Relaxed structures from a DFT study of interstitial B at the Σ5 (310)[001] symmetric tilt grain boundary in CsCl-type RuAl

They can include metastable forms and reference structures, such as a clean host or a free molecule. Learned potentials proposed many of the starting structures, and made any amorphous part.

A slab (Al78BRu78, net moment 3.9 μB), relaxed in r2SCAN with the first 24 atoms held:
157
Lattice="8.9491 0 0 0 9.4332 0 0 0 37.64" pbc="T T F"
Al 0.002 8.624 17.707
Al 2.985 8.624 17.707
Al 5.968 8.624 17.707
Ru 1.493 3.805 18.046
Ru 4.476 3.805 18.046
Ru 7.459 3.805 18.046
Al 0.002 1.776 18.647
Al 2.985 1.776 18.647
Al 5.968 1.776 18.647
Ru 0.002 6.536 18.913
Ru 2.985 6.536 18.913
Ru 5.968 6.536 18.913
Ru 1.493 8.679 19.827
Ru 4.476 8.679 19.827
Ru 7.459 8.679 19.827
Al 0.002 4.094 20.071
Al 2.985 4.094 20.071
Al 5.968 4.094 20.071
Ru 1.493 5.921 20.908
Ru 4.476 5.921 20.908
Ru 7.459 5.921 20.908
Al 0.002 0.979 21.171
Al 2.985 0.979 21.171
Al 5.968 0.979 21.171
Ru 8.047 3.499 5.948
Ru 3.126 2.741 6.514
Ru 5.844 2.818 6.582
B 0.185 2.369 7.17
Ru 7.486 0.999 7.428
Ru 1.546 0.867 7.493
Ru 4.482 0.894 7.511
Al 8.87 5.417 7.53
Al 2.971 5.401 7.591
Al 6.035 5.379 7.56
Ru 1.443 3.586 8.353
Ru 4.456 3.59 8.45
Al 6.005 8.408 8.431
Al 8.924 8.415 8.408
Ru 7.445 3.537 8.479
Al 3.017 8.362 8.454
Ru 1.471 6.492 9.203
Ru 4.5 6.462 9.223
Ru 7.457 6.491 9.254
Al 0.01 1.686 9.444
Al 2.961 1.711 9.419
Al 5.99 1.692 9.424
Al 0.009 4.645 10.326
Al 2.949 4.651 10.336
Ru 1.5 9.275 10.315
Ru 4.484 9.287 10.316
Ru 7.465 9.281 10.32
Al 5.993 4.639 10.354
Ru 1.49 2.728 11.222
Ru 4.473 2.728 11.207
Ru 7.469 2.722 11.246
Al 0.009 7.406 11.212
Al 2.987 7.395 11.195
Al 5.965 7.404 11.217
Al 0.009 0.836 12.201
Al 2.985 0.843 12.193
Al 5.969 0.843 12.2
Ru 1.49 5.558 12.202
Ru 4.475 5.553 12.194
Ru 7.467 5.557 12.208
Al 0.007 3.636 13.104
Al 2.987 3.637 13.093
Al 5.964 3.636 13.097
Ru 1.5 8.374 13.113
Ru 4.475 8.377 13.113
Ru 7.46 8.378 13.114
Ru 1.497 1.783 14.084
Ru 4.477 1.783 14.085
Ru 7.458 1.781 14.093
Al 0.004 6.537 14.098
Al 2.988 6.531 14.092
Al 5.965 6.533 14.092
Ru 1.494 4.601 14.955
Ru 4.476 4.6 14.955
Ru 7.459 4.599 14.955
Al 0.006 9.304 14.991
Al 2.985 9.305 14.993
Al 5.966 9.303 14.992
Al 0.004 2.808 15.985
Al 2.985 2.808 15.985
Al 5.966 2.809 15.986
Ru 1.494 7.439 16.048
Ru 4.476 7.439 16.049
Ru 7.46 7.44 16.046
Al 0.002 5.479 16.72
Al 2.985 5.479 16.721
Al 5.968 5.479 16.72
Ru 1.494 0.942 16.872
Ru 4.477 0.941 16.872
Ru 7.46 0.941 16.873
Ru 1.493 2.96 21.758
Ru 4.476 2.959 21.757
Ru 7.46 2.959 21.758
Al 0.002 7.744 21.859
Al 2.985 7.744 21.859
Al 5.967 7.744 21.859
Al 0.002 4.818 22.831
Al 2.985 4.818 22.831
Al 5.968 4.818 22.831
Ru 1.493 0.104 22.896
Ru 4.476 0.104 22.896
Ru 7.459 0.104 22.896
Ru 1.493 6.716 23.721
Ru 4.476 6.716 23.721
Ru 7.459 6.716 23.721
Al 0.002 2.025 23.753
Al 2.985 2.025 23.753
Al 5.968 2.025 23.753
Ru 1.494 3.871 24.693
Ru 4.477 3.871 24.693
Ru 7.46 3.871 24.693
Al 0.002 8.561 24.753
Al 2.985 8.561 24.753
Al 5.968 8.561 24.753
Al 0.003 5.782 25.607
Al 2.986 5.782 25.607
Al 5.969 5.782 25.607
Ru 1.494 1.042 25.653
Ru 4.477 1.042 25.653
Ru 7.46 1.042 25.653
Al 0.003 2.914 26.589
Al 2.986 2.914 26.589
Al 5.969 2.914 26.589
Ru 1.494 7.639 26.611
Ru 4.477 7.639 26.611
Ru 7.46 7.639 26.611
Al 0.004 0.091 27.541
Al 2.987 0.091 27.541
Al 5.97 0.091 27.541
Ru 1.495 4.809 27.464
Ru 4.478 4.809 27.464
Ru 7.461 4.809 27.464
Ru 1.496 2.013 28.548
Ru 4.479 2.013 28.548
Ru 7.462 2.013 28.548
Al 0.003 6.653 28.464
Al 2.986 6.653 28.464
Al 5.969 6.653 28.464
Al 0.004 3.894 29.334
Al 2.986 3.894 29.334
Al 5.97 3.894 29.334
Ru 1.496 8.554 29.495
Ru 4.479 8.554 29.495
Ru 7.462 8.554 29.495
Al 0.003 0.944 30.169
Al 2.986 0.944 30.169
Al 5.969 0.944 30.169
Ru 1.496 5.667 30.341
Ru 4.479 5.667 30.341
Ru 7.462 5.667 30.341
Al 0.003 7.44 31.14
Al 2.986 7.44 31.14
Al 5.969 7.44 31.14
